{"compound": "HgRb2Se4Sn", "space_group": "I-42m", "method": "HSE06 hybrid DFT", "computed electronic band gap [eV]": 2.45}
{"compound": "Co8HfMg3", "space_group": "P3m1", "method": "vdW-DF", "remark": "doubtful: it includes the strain energy of another functional's geometry", "heat of formation [eV atom⁻¹]": -0.12}
{"compound": "Br2ClCs2Hg2I3", "space_group": "Pm", "system": "+1.6% [001] uniaxial strain", "method": "RS-DDH", "remark": "doubtful: the cell may not be fully relaxed", "computed electronic band gap [eV]": 4.06}
{"compound": "Cd2O5Sr3", "space_group": "Immm", "method": "HSE06 hybrid DFT", "computed minimum direct band gap [eV]": 1.506}
{"compound": "Rh6SbTa", "space_group": "P4/mmm", "method": "r2SCAN meta-GGA", "a-axis length [angstrom]": 3.894, "unit-cell edge length c [angstrom]": 7.804, "density [g/cm^3]": 12.91, "average distance from each atom to its closest neighbor [angstrom]": 2.720, "shortest Rh–X distance (X in the first shell) [angstrom]": 2.709, "largest Rh–ligand distance in the first coordination shell [angstrom]": 2.804}
{"compound": "AlGa2N2P", "space_group": "P6_3mc", "system": "-4.5% uniaxial deformation along [1-100], cell otherwise fixed", "method": "rev-vdW-DF2", "computed electronic band gap [eV]": 0.00}
{"compound": "CoNbRu2", "space_group": "Pmm2", "method": "DFT (PBEsol)", "V/N [Å³/atom]": 13.4}
{"compound": "MoNbTaW", "space_group": "F-43m", "method": "DFT-LDA", "V/N [Å³/atom]": 16.1}
{"compound": "Na2O6RuSc", "space_group": "P4/mmm", "system": "P4/mmm ordering, 67% unlike pairs", "method": "OFR2", "computed electronic band gap [eV]": 0.00}
{"compound": "InTmZn", "space_group": "P6_3/mmc", "method": "DFT (PBEsol)", "heat of formation [eV atom⁻¹]": -0.42}
{"compound": "Pd4Te3SeBr8", "space_group": "Cm", "method": "r²SCAN+rVV10", "computed minimum direct band gap [eV]": 0.950}
{"compound": "monoclinic MgO4W", "system": "+1% (001) biaxial strain", "method": "GW (G₀W₀@r²SCAN)", "computed electronic band gap [eV]": 5.35, "experiment": "unstrained MgO4W (wolframite, P2/c): band gap 4.06 eV (direct, optical absorption)"}
{"compound": "NbSe4Y", "space_group": "C2/c", "system": "+0.75% (100) biaxial strain", "method": "r2SCAN meta-GGA", "a-axis length [angstrom]": 8.153, "cell length b [angstrom]": 14.26, "unit-cell edge length c [angstrom]": 6.487, "density [g/cm^3]": 5.483, "average distance from each atom to its closest neighbor [angstrom]": 2.580, "shortest Se–X distance (X in the first shell) [angstrom]": 2.446}
{"compound": "CdFe2Ti", "space_group": "P4/mmm", "method": "SevenNet-0 (machine-learned potential)", "remark": "doubtful: it relaxed to a cell whose proportions differ from the given one's by over 8%", "V/N [Å³/atom]": 14.6}
{"compound": "Cd2PbSe4Sn", "space_group": "Pmmm", "method": "DFT (PBEsol)", "D(E) averaged from about 0.4 eV below to about 0.4 eV above E_F [states/eV per atom]": 0.177}
{"compound": "Cu3V", "space_group": "P6_3/mmc", "method": "PBEsol+SOC", "D(E) averaged from about 0.2 eV below to about 0.2 eV above E_F [states/eV per atom]": 0.928, "maximum site-projected spin moment [Bohr magnetons]": 1.731, "maximum on-site orbital magnetic moment (absolute value) [Bohr magnetons]": 0.006}